{"formula": "Ru(0001) (clean) vs. a-SiO₂ (4.1 OH nm⁻²)", "case": "initial uptake of RuO4 after the inhibitor acetylacetone (enol) (100 Pa; a layer with a one-molecule gap in each cell wherever it stays), p_precursor = 10 Pa", "xc": "transition-state theory on rev-vdW-DF2//r2SCAN+rVV10 (no better than guessing on published processes)", "remark": "this method missed its lab check on sticking probabilities; first steps on ideal surfaces, not a film's selectivity; one patch of a glass that a learned potential made; the limits are for a further step that takes 1 s or no time; the slab has a lower form; this approach missed its lab check on selectivity; uptake on Ru(0001) may be too high", "lower bound on the base-10 logarithm of the uptake rate on Ru(0001) relative to SiO₂ at 150 °C": 12.2, "lower bound on the base-10 logarithm of the uptake rate on Ru(0001) relative to SiO₂ at 250 °C": 10.7, "lower bound on the base-10 logarithm of the uptake rate on Ru(0001) relative to SiO₂ at 350 °C": 9.6, "upper bound for the uptake rate on Ru(0001) relative to that on SiO₂, as log10, at 150 °C": 24.7, "upper bound for the uptake rate on Ru(0001) relative to that on SiO₂, as log10, at 250 °C": 23.1, "upper bound for the uptake rate on Ru(0001) relative to that on SiO₂, as log10, at 350 °C": 21.9}
{"formula": "(2×2)-O/Ru(0001) (0.25 ML, hcp hollow)", "case": "C atom (bonded to O and Ru of the surface) of reacted CF (split into CO (with O from the slab, on Ru) and F (on Ru)), coverage 0.99 × 10¹⁴ cm⁻²", "xc": "r2SCAN on r2SCAN+rVV10 geometries", "remark": "other products may be lower", "ground-state partial charge on C from Bader analysis [e]": 0.93, "Bader atomic charge q(C) in the core-hole final state, hole charge counted [e]": 0.25, "gain in QTAIM electron population of the adsorbate due to the core hole (exaggerates the charge transfer)": 1.69}
{"formula": "bare Si(100), with buckled dimers (p(2×2))", "case": "reaction N2H4 → NHNH2* + H* (dissociative adsorption), cell area 1.18 nm²", "xc": "r2SCAN+rVV10", "remark": "this method missed its lab check on barriers", "E(TS) − E(adsorbed reactants) [eV]": 0.82, "TS energy relative to isolated reactants [eV]": -1.06, "Ea (reverse) [eV]": 1.17}
{"formula": "a-InGaZnO₄ model prepared by cooling at 3 K/ps", "case": "O atom (neighbours Ga at 1.81 Å (which has 4 O), Zn at 2.01 Å (4 O), In at 2.13 Å (5 O); 2.88 Å from the defect) at an O vacancy (charge 0; the missing O was bonded to 1 In and 2 Ga; nearest metals Ga at 1.5 Å, Ga at 1.7 Å, In at 2.4 Å, In at 3.2 Å and Ga at 3.6 Å), 1 eV smearing, energy calibration from the experimental ZnO peak position", "xc": "r2SCAN with a full core hole", "remark": "such values missed their lab check; a learned potential made the glass", "O K-edge absorption threshold (taken at a cross-section of 0.25 Mb) [eV]": 531.91, "E_centroid (O K-edge XAS, 528–548 eV) [eV]": 538.50, "position of the 1st of 3 absorption peaks at the O K edge [eV]": 534.2, "photon energy of O K-edge absorption peak 2 of 3 [eV]": 537.9, "oxygen K-edge NEXAFS peak position (3rd peak out of 3) [eV]": 546.0}
{"formula": "amorphous SiO2 with 4.1 OH per nm²", "case": "N atom (in C8H26N4Zr; bonded to 2 C and Zr; one of 2 alike) of reacted Zr(NMe2)4 (turned into C8H26N4Zr (with H2 from the slab, on O)), coverage 0.69 per nm²", "xc": "r2SCAN ΔSCF on r2SCAN+rVV10 geometries", "remark": "not checked against measurements; one small patch, and a learned potential made the glass; the surface is metastable, as it has a lower form; other products may be lower", "nitrogen 1s binding energy minus that of nitrogen bonded to 2 carbon atoms and one zirconium atom in gaseous Zr(NMe2)4 [eV]": 0.48, "initial-state component of the N 1s chemical shift with respect to nitrogen bonded to 2 C and one Zr in gaseous tetrakis(dimethylamino)zirconium [eV]": 1.11, "final-state (screening) part of the N 1s shift (relative to N bonded to 2 C and Zr in gaseous Zr(NMe2)4) [eV]": -0.63}
{"formula": "H-transfer step from adsorbed CH₂CNHCH to the Rh(111) surface, CH₂CNHCH* → CH₂CNHC* + H*", "xc": "harmonic transition-state theory on rev-vdW-DF2", "remark": "this method missed its lab check on barriers", "log₁₀ of the forward rate constant kf (s⁻¹) at 200 °C": 6.4, "log₁₀ of the forward rate constant kf (s⁻¹) at 300 °C": 7.6, "log₁₀ of the forward rate constant kf (s⁻¹) at 400 °C": 8.5, "log10(k_rev/s⁻¹) at 300 °C, per site at unit coverages": 7.5}
{"formula": "elementary step Mo(CO)₆* → Mo(CO)₅* + CO* on Mo(110) at an H precoverage of 4.6 nm⁻²", "case": "supercell area of 1.75 nm²", "xc": "harmonic transition-state theory on rev-vdW-DF2", "remark": "this method missed its lab check on clean surfaces' barriers; may be too fast, as any rise to the separated fragments isn't counted", "log₁₀ of the forward rate constant kf (s⁻¹) at 200 °C": 11.7, "log₁₀ of the forward rate constant kf (s⁻¹) at 300 °C": 11.9, "log₁₀ of the forward rate constant kf (s⁻¹) at 400 °C": 12.0, "decadic logarithm of the reactive sticking coefficient at 300 °C in the absence of blocking by the layer": 0.0}
{"formula": "a-InGaZnO (In:Ga:Zn = 1:4:1)", "case": "O atom (bonded to 3 Ga at 1.84 to 1.98 Å), non-defective cell, melt-quench realization 1", "xc": "LAK on r2SCAN geometries", "remark": "such values missed their lab check; a learned potential made the glass", "¹⁷O C_Q [MHz]": 5.73}